DFT results

According to MACE-MPA-0 (machine-learned potential), MnFe3Ni8 (Fmmm) (remark: without LO-TO splitting) has a maximum zone-center phonon frequency (no LO-TO splitting) of 279 cm⁻¹. According to DFT-PBEsol, cubic Na3SbSe4 (1.5 GPa) (remark: without LO-TO splitting) has a maximum zone-center phonon frequency (no LO-TO splitting) of 252 cm⁻¹. According to SevenNet-l3i5 (machine-learned potential), Ag4IrNiAl6 (P4mm) (remark: without LO-TO splitting) has a maximum zone-center phonon frequency (no LO-TO splitting) of 378 cm⁻¹. At the SevenNet-l3i5 (machine-learned potential) level, TiNiFe2Ir2Al2 (P-4m2) (remark: not the ground state; without LO-TO splitting) shows a maximum zone-center phonon frequency (no LO-TO splitting) of 339 cm⁻¹. At the rVV10 level, C52H62Si2 (P-1) (3 GPa) (remark: doubtful: the cell isn't fully relaxed; without LO-TO splitting) shows a maximum zone-center phonon frequency (no LO-TO splitting) of 3202 cm⁻¹. At the BLYP level, Ti3Cu (Pm-3m) (remark: without LO-TO splitting) shows a maximum zone-center phonon frequency (no LO-TO splitting) of 233 cm⁻¹. At the SevenNet-l3i5 (machine-learned potential) level, BaV2PbO6 (P4/mmm) (remark: without LO-TO splitting) shows a maximum zone-center phonon frequency (no LO-TO splitting) of 447 cm⁻¹. According to r2SCAN+rVV10, C10H14O4Pt (P-1) (remark: without LO-TO splitting) has a maximum zone-center phonon frequency (no LO-TO splitting) of 3189 cm⁻¹.